Computed values

triclinic ordered Mg0.25Cd0.375Hg0.375Se0.25Te0.75 (P1) was studied in GAM (remark: doubtful: it includes the strain energy of another functional's geometry), where its ΔH_f equals -0.26 eV/atom.

Within LDA, VOBr2I (C2/m) (remark: doubtful: it includes the strain energy of another functional's geometry) is found to have a ΔH_f of -1.59 eV/atom.

tetragonal BaTaNb3O6 (I4/mmm) was studied in r²SCAN, where its ΔH_f equals -2.72 eV/atom.

cubic Ti2Ni (Fd-3m) was studied in SevenNet-0 (machine-learned potential), where its ΔH_f equals -0.33 eV/atom. Experiment gives it a formation enthalpy of -20 kcal/mol (298 K).

Within mBEEF, triclinic K2Ag2TiS4 (P1) (remark: doubtful: it includes the strain energy of another functional's geometry) is found to have a ΔH_f of -1.02 eV/atom.

Pt3Ni7 (Pmm2) was studied in r²SCAN, where its ΔH_f equals -0.03 eV/atom. Experimentally, Pt0.3Ni0.7 (alloy, Fm-3m) has a formation enthalpy of -7.811 kJ/mol (298 K, solid solution, from solid Pt and Ni).

rhombohedral ordered Hf0.75Zr0.25S2 (R-3m) was studied in LDA (remark: doubtful: it includes the strain energy of another functional's geometry), where its ΔH_f equals -1.68 eV/atom.

Li4Sc3InTe8 (C2/m) was studied in PBEsol, where its ΔH_f equals -1.00 eV/atom.

Within MACE-MPA-0 (machine-learned potential), Sc8SeS5 (Immm) is found to have a ΔH_f of -1.56 eV/atom.

Within PET-OMAD-S (machine-learned potential), tetragonal Zr4AuAg (P4/mmm) is found to have a ΔH_f of -0.27 eV/atom.

Within rMS-RPBEl, orthorhombic TaW3 (Immm) (remark: doubtful: it includes the strain energy of another functional's geometry) is found to have a ΔH_f of -0.09 eV/atom.

An atomically thin sheet of monoclinic ordered Hf0.6Ti0.4Se2 (C2/m) (1L nanosheet) was studied in r²SCAN+D3(BJ)-ATM (remark: doubtful: it includes the strain energy of another functional's geometry), where its ΔH_f equals -1.37 eV/atom.

Within PET-OMat-S (machine-learned potential), hexagonal ordered Zr6IrTe1.5Se0.5 (P-6) is found to have a ΔH_f of -0.69 eV/atom.

Within r²SCAN, MnPtSe4 (C2/m) (remark: not the ground state; doubtful: it includes the strain energy of another functional's geometry) is found to have a ΔH_f of -0.54 eV/atom.

Within HSE06, TiIrGa5 (P4/mmm) is found to have a ΔH_f of -0.45 eV/atom.

Within PBEsol, La4In2O (I4/mmm) is found to have a ΔH_f of -1.09 eV/atom.

tetragonal Zr3Te (P4/mmm) was studied in r²SCAN, where its ΔH_f equals -0.49 eV/atom.

Within LDA, In2Ga2SSe3 (Pm) (remark: doubtful: it includes the strain energy of another functional's geometry) is found to have a ΔH_f of -0.53 eV/atom.

rhombohedral MgY2Ni9 (R3m) was studied in SevenNet-0 (machine-learned potential), where its ΔH_f equals -0.37 eV/atom.

orthorhombic MnFe3Co4Ni8 (Pmm2) was studied in MACE-MPA-0 (machine-learned potential), where its ΔH_f equals -0.06 eV/atom.

Within HSE06, Ac4Cu4O4Se3S (I4mm) is found to have a ΔH_f of -2.20 eV/atom.

Within SevenNet-0 (machine-learned potential), Fe4Cu2Al3Ga3 (I4/mmm) (remark: doubtful: it relaxed to a cell whose proportions differ from the given one's by over 8%) is found to have a ΔH_f of -0.22 eV/atom.

tetragonal ZrIn2Al (I4/mmm) was studied in r²SCAN+D3(BJ), where its ΔH_f equals -0.37 eV/atom.

tetragonal ScTiHf2Pd12 (I4/mmm) was studied in mBEEF, where its ΔH_f equals -0.91 eV/atom.